Compound & Symmetry & Case & Theory & Remark & Result \\
\hline
wurtzite GaN & P63mc & Cd on Ga's site next to interstitial Be, charge +1, C1 but nearly Cs symmetry, atom: the defect's Be, with 3 N and 5 Ga as neighbours & r²SCAN & - & Einstein frequency along the stiffest axis (all other atoms fixed) 842 cm-1; Einstein wavenumber along the intermediate principal axis (all other atoms fixed) 709 cm-1; Einstein-oscillator wavenumber ν̃_E for one atom vibrating along its axis of smallest force constant in an otherwise rigid lattice 506 cm-1 \\
diamond-cubic Ge & Fd-3m & P on Ge's site next to P on Ge's site, at the measured lattice, charge 0, D3d symmetry, atom: one of the defect's two P, with 3 Ge and 1 P as neighbours & r²SCAN & a nearby empty level may soften the modes too much; the cell may be too small; may depend on the cell's size and k-points & Einstein frequency along the stiffest axis (all other atoms fixed) 317 cm-1; Einstein wavenumber along the intermediate principal axis (all other atoms fixed) 317 cm-1; Einstein-oscillator wavenumber ν̃_E for one atom vibrating along its axis of smallest force constant in an otherwise rigid lattice 156 cm-1 \\
GaAs & - & N–O defect pair (NAs–OAs), charge +1, Cs symmetry, atom: the defect's N, with 4 Ga as neighbours & r²SCAN & - & Einstein frequency along the stiffest axis (all other atoms fixed) 507 cm-1; Einstein wavenumber along the intermediate principal axis (all other atoms fixed) 424 cm-1; Einstein-oscillator wavenumber ν̃_E for one atom vibrating along its axis of smallest force constant in an otherwise rigid lattice 395 cm-1 \\
hafnon (HfSiO₄) & - & Si–vacancy defect pair (SiHf–VO), charge -1, C1 symmetry, atom: the defect's Si, with 3 O as neighbours & HSE06 at r2SCAN's lattice & - & Einstein frequency along the stiffest axis (all other atoms fixed) 470 cm-1 \\
4H-SiC & - & S–S defect pair (SC–SC), 4H polytype, charge 0, Cs symmetry, atom: the defect's S, with 4 Si as neighbours & RPBE at r2SCAN's lattice & - & Einstein frequency along the stiffest axis (all other atoms fixed) 404 cm-1 \\
cubic Y₂O₃ & - & Al–N defect pair (AlY–NO), charge +2, C1 symmetry, atom: the defect's Al, with 3 O and 1 N as neighbours & r²SCAN & - & Einstein frequency along the stiffest axis (all other atoms fixed) 525 cm-1; Einstein wavenumber along the intermediate principal axis (all other atoms fixed) 478 cm-1; Einstein-oscillator wavenumber ν̃_E for one atom vibrating along its axis of smallest force constant in an otherwise rigid lattice 416 cm-1 \\
ZrSiO4 & I41/amd & P on Si's site next to interstitial H, charge -2, C1 symmetry, atom: the defect's H, with 1 P as neighbours & r²SCAN & the structure may be metastable in r2SCAN & Einstein frequency along the stiffest axis (all other atoms fixed) 2516 cm-1; Einstein wavenumber along the intermediate principal axis (all other atoms fixed) 1486 cm-1; Einstein-oscillator wavenumber ν̃_E for one atom vibrating along its axis of smallest force constant in an otherwise rigid lattice 663 cm-1 \\
MgO & - & N–N defect pair (NO–NO), charge +2, D2h symmetry, atom: the other of the defect's two N, with 1 N and 4 Mg as neighbours & r²SCAN & - & Einstein frequency along the stiffest axis (all other atoms fixed) 939 cm-1; Einstein wavenumber along the intermediate principal axis (all other atoms fixed) 607 cm-1; Einstein-oscillator wavenumber ν̃_E for one atom vibrating along its axis of smallest force constant in an otherwise rigid lattice 386 cm-1 \\
beta-Ga₂O₃ & C2/m & substitutional Al on the Ga site (AlGa), charge 0, at a 6-fold site of Ga, Cs symmetry, atom: the defect's Al, with 6 O as neighbours & RPBE at r2SCAN's lattice & - & Einstein frequency along the stiffest axis (all other atoms fixed) 437 cm-1 \\